First-principles data

ZnBeTe2 in I-42d; the Wannier-Mott model (on r2SCAN's masses and permittivity) (remark: by the Wannier-Mott model); theoretical electron–hole binding energy counted in the optical gap E_opt: 0.07 eV
Ba3Al2Si3 in R32; vdW-DF3-opt2; heat of formation: -0.34 eV atom⁻¹
MnGe₇O₁₆ in #65; HSE; volume: 9.3 Å³/atom
ZnCdMg₂Se₄ in #121; r2SCAN+rVV10; bulk modulus: 55 GPa
UW4C4 in I4/m; r²SCAN (remark: the magnetic order is undecided); maximum local magnetic moment: 1.41 μB; magnetic polarization J: 0.17 T; modulus of the electron spin polarization P(E_F): 7 %
V₂CaO₆ in #31; GW (G₀W₀@r2SCAN); theoretical E_gap: 2.54 eV
Ba2GdSbO6 in Fm-3m; r²SCAN (remark: the magnetic order is undecided); net spin moment: 0.70 μB per atom
Sn₃RbSb₃ in #62, temperature: 300; Boltzmann equation in PET-MAD, on a structure that the potential relaxed and DFT didn't; mean phonon thermal conductivity κ_ph at 300 K from the Peierls-Boltzmann equation with a learned interatomic potential: 0.87 W/(m·K); lattice contribution to the thermal conductivity at 300 K, maximum over all directions (Boltzmann transport, machine-learnt potential): 1.79 W/(m·K); smallest eigenvalue of κ_lat (ML potential, phonon BTE, T = 300 K): 0.33 W/(m·K); anisotropy factor κ_lat(max)/κ_lat(min) at T = 300 K from the BTE with MLIP force constants: 5.39; average isotopically pure lattice thermal conductivity at 300 K (BTE, machine-learning potential): 0.88 W/(m·K); average phonon broadening relative to mode frequency at 300 K from the BTE with a machine-learning force field: 1.66 %
Al2Ge2O7 in P2/m; r²SCAN; shear modulus G: 117 GPa; Young's modulus: 298 GPa
AgTe₂ in #205; r2SCAN+rVV10; net spin moment: 0.00 μB per atom
ZrCuSiAs-type ZnLaAsO; r²SCAN; net spin moment: 0.00 μB per atom
In₃S₄ in #65; r²SCAN; ρ_calc: 4.93 g cm⁻³; formation energy with respect to competing phases: 43 meV/atom; atomization energy per atom: 3.41 eV atom⁻¹; total density of states (TDOS) at E_F: 0.13 per eV per atom